Q: What does LAK on r²SCAN geometries give for iodine-doped In2O3 (Ia-3) containing 4.8×10²⁰ cm⁻³ of substitutional I_O (1.04% of that sublattice) (periodic dopants in charge state q = 0, undoped lattice parameters from r2SCAN, w/o SOC) (remark: not checked against measurements)?
A: The calculated band gap of the pristine host is 1.917 eV.

Q: What does LAK on r²SCAN geometries give for the F-43m phase of AlSb with Si-for-Sb substitution at 6.25% of the Sb positions (doping level 1.1×10²¹ cm⁻³) (non-SOC calculation, ordered array of charge-neutral dopants, undoped r2SCAN+rVV10 cell parameters) (remark: not checked against measurements)?
A: The calculated band gap of the pristine host is 1.645 eV.

Task: estimate the r²SCAN on r²SCAN+rVV10 geometries result for 2H-MoS2 (P63/mmc) containing 2.3×10²¹ cm⁻³ substitutional Ti_Mo defects (12.5% of Mo sites) (ordered uncharged dopants in a bulk layered crystal, r2SCAN+rVV10-optimized lattice of the undoped material, spin-orbit effects ignored) (remark: not checked against measurements).
Answer: calculated band gap of the pristine host 1.030 eV

Task: estimate the r2SCAN result for GaAlAs2 (P-4m2) with Mg on 6.25% of the Ga sites (6.8×10²⁰ cm⁻³) (ordered alloy, periodic array of neutral dopants, at the undoped r2SCAN lattice, no spin-orbit coupling) (remark: not checked against measurements).
Answer: calculated band gap of the pristine host 1.448 eV

Task: estimate the TASK on r²SCAN geometries result for Se-doped Ge (Fd-3m, 6.8×10²⁰ cm⁻³, 1.56 at.% substitutional Se) (periodic dopants in charge state q = 0, undoped lattice parameters from r2SCAN, w/o SOC, CB edge taken as Ec(L)) (remark: not checked against measurements; the band edge that is followed isn't the host's outermost in this method).
Answer: calculated band gap of the pristine host 0.785 eV

Q: What does r2SCAN give for Si:S (Fd-3m, 3.12 at.% substitutional, N_S = 1.5×10²¹ cm⁻³) (periodic dopants in charge state q = 0, undoped lattice parameters from r2SCAN, w/o SOC) (remark: not checked against measurements)?
A: The calculated band gap of the pristine host is 0.779 eV.

Q: What does r2SCAN give for 7.6×10²⁰ cm⁻³ Se-doped SiC (polytype 3C, F-43m, C-site dopant fraction 1.56%) (periodic dopants in charge state q = 0, undoped lattice parameters from r2SCAN, w/o SOC) (remark: not checked against measurements)?
A: The calculated band gap of the pristine host is 1.720 eV.

Q: What does TASK on r²SCAN geometries give for AlAs (F-43m) at a substitutional Se doping level of 3.4×10²⁰ cm⁻³ (As-site dopant fraction x = 1.56%) (periodic dopants in charge state q = 0, undoped lattice parameters from r2SCAN, w/o SOC) (remark: not checked against measurements)?
A: The calculated band gap of the pristine host is 2.451 eV.

Task: estimate the TASK on r²SCAN geometries result for P-substituted beta-Ga2O3 (C2/m, Ga-site fraction 1.67%, dopant concentration 6.3×10²⁰ cm⁻³) (neutral impurity under periodic boundary conditions, site surrounded by 4 O, site-symmetry group m (Cs), cell held at the undoped r2SCAN lattice, without spin-orbit coupling) (remark: not checked against measurements).
Answer: calculated band gap of the pristine host 4.060 eV

Q: What does TASK on r²SCAN geometries give for InSb (F-43m) at a substitutional Te doping level of 2.3×10²⁰ cm⁻³ (Sb-site dopant fraction x = 1.56%) (non-SOC calculation, ordered array of charge-neutral dopants, undoped r2SCAN+rVV10 cell parameters) (remark: not checked against measurements)?
A: The calculated band gap of the pristine host is 0.403 eV.

Task: estimate the LAK on r²SCAN geometries result for rutile GeO2 (P42/mnm) doped with Ta on 2.08% of the Ge sites (7.5×10²⁰ cm⁻³) (periodic dopants in charge state q = 0, undoped lattice parameters from r2SCAN, w/o SOC) (remark: not checked against measurements).
Answer: calculated band gap of the pristine host 2.869 eV

Q: What does HSE06 on r²SCAN geometries give for the F-43m phase of ZnTe with In-for-Zn substitution at 6.25% of the Zn positions (doping level 1.1×10²¹ cm⁻³) (non-SOC calculation, ordered array of charge-neutral dopants, undoped r2SCAN+rVV10 cell parameters) (remark: not checked against measurements)?
A: The calculated band gap of the pristine host is 2.283 eV.

Task: estimate the r2SCAN result for titanium-doped In2O3 (Ia-3) containing 4.8×10²⁰ cm⁻³ of substitutional Ti_In (1.56% of that sublattice) (periodic supercell, dopant charge state q = 0, site next to 6 O, undoped r2SCAN cell parameters, site point group 2, SOC not included) (remark: not checked against measurements).
Answer: calculated band gap of the pristine host 1.647 eV

Task: estimate the TASK on r²SCAN geometries result for Sc-doped InGaZnO4 (R3m, 11.1% of Ga sites substituted, 1.4×10²¹ cm⁻³) (host crystal with unmixed Ga and Zn layers at its undoped r2SCAN lattice constants, regularly spaced neutral dopants, without spin-orbit effects) (remark: not checked against measurements).
Answer: calculated band gap of the pristine host 2.672 eV and calculated gap between occupied and unoccupied bands of the doped supercell at the sampled k-points 2.805 eV

Q: What does LAK on r²SCAN geometries give for Hf_Sn-doped Zn2SnO4 (P4122) at 6.25% Sn-site occupancy, 7.7×10²⁰ cm⁻³ (periodic dopants in charge state q = 0, undoped lattice parameters from r2SCAN, w/o SOC) (remark: not checked against measurements)?
A: The calculated band gap of the pristine host is 2.267 eV and the calculated gap between occupied and unoccupied bands of the doped supercell at the sampled k-points is 2.337 eV.

Task: estimate the LAK on r²SCAN geometries result for the F-43m phase of BP with Mg-for-B substitution at 3.12% of the B positions (doping level 1.3×10²¹ cm⁻³) (periodic dopants in charge state q = 0, undoped lattice parameters from r2SCAN, w/o SOC) (remark: not checked against measurements).
Answer: calculated band gap of the pristine host 1.767 eV